Simulation summary

Task: estimate the harmonic transition-state theory on rev-vdW-DF2 result for I loss from TiI3* to give TiI2* and I* on Si-terminated C49-TiSi2(021) (a axis shortest, b axis longest) (remark: this method missed its lab check on barriers).
Answer: log10(k<sub>f</sub>/s⁻¹) at 200 °C 9.9, log10(k<sub>f</sub>/s⁻¹) at 300 °C 10.4, log10(k<sub>f</sub>/s⁻¹) at 400 °C 10.7 and log10 of the reverse reaction rate per site in s⁻¹ at unit coverages and 300 °C 7.1

Task: estimate the transition-state theory on r2SCAN+rVV10 result for one NH3 molecule in a-SiBCN containing 8 at.% H (Si<sub>28</sub>B<sub>24</sub>N<sub>54</sub>C<sub>8</sub>H<sub>10</sub> cell) (bottleneck of one cell, d(center–nearest atom) = 1.35 Å in the unperturbed host, guest–host d<sub>min</sub> = 1.63 Å for N···H) (remark: not checked against measurements; the glass is a bond-switching model; may hold only below about 10^-8 Pa; for the intact gas, which may also react with the glass; the gas only turns or shifts at the saddle; the barrier is only a lower bound for its path; a lower path may be missing; uncertain by an order of magnitude or more; a real film may be far more permeable).
Answer: common logarithm of that cell's permeation coefficient in mol/(m s Pa) for a dilute gas at 25 °C -26.3